## cubic CoSi (No. 198), exchange of a host Si atom with a neighboring Si vacancy, 2.71 Å jump with fractional vector -0.19, 0.31, 0.5
r2SCAN + a wind-force scattering model results
remark: this method missed its lab check; the scattering model may not suit this case; may be far off, as the crystal has few carriers; rough, as its electronic state may switch along the path; not relaxed in its magnetic state; its sign is often wrong in transition metals
electron-wind parameter K = ρZ_wind for I ∥ jump vector, counted negative when the wind drives the atom along the electron flow: 183 μΩ·cm

## non-crystalline InGaZnO4, O atom (bonded to 1 In, 1 Ga and 1 Zn at 1.83 to 2.12 Å), defect-free, quenched sample 1
r2SCAN with semicore states results
remark: such values missed their lab check; a learned potential made the glass
nuclear quadrupole coupling constant C_Q of ¹⁷O: 5.00 MHz

## Ti adatom on freestanding 1H-MoS2 (monolayer, ε = 6% biaxial tension) with one S vacancy on each side, nearest to each other, at the transition state for passing through
r2SCAN+rVV10 results
remark: the saddle is unconfirmed
E_def(sheet): 1.14 eV

## TiN(100) (clean surface), C atom (in CO; bonded to O, and to Ti of the surface) of the adsorbed product of the step Ru(dmbd)(CO)3 → Ru(dmbd)(CO)2* + CO* (dmbd = 2,3-dimethylbutadiene), coverage 0.86 per nm²
PBEsol ΔSCF on r2SCAN+rVV10 geometries results
remark: not checked against measurements; the product may have lower forms
C 1s XPS chemical shift vs. C bonded to O and Ru in the free Ru(dmbd)(CO)3 molecule, corrected by adding the bare surface's work function: -4.17 eV